Calculated properties

| compound | space group | functional | remark | effective mass of electrons [mₑ] | experiment |
|---|---|---|---|---|---|
| WLaSrKO6 | F-43m | DFT-PBE | doubtful | 0.71 | - |
| yttrium scandium aluminum nitride (Y2Sc4AlN7) | Imm2 | DFT-PBE | doubtful: the gap is so narrow that the bands may be inverted | 0.25 | - |
| hexagonal ZnSe | - | WC | - | 0.08 | ZnSe (phase not stated): electron mass 0.16 m_e (4.2 K, photoluminescence) |
| MoTe4Br | P-1 | DFT-PBE | - | 0.44 | - |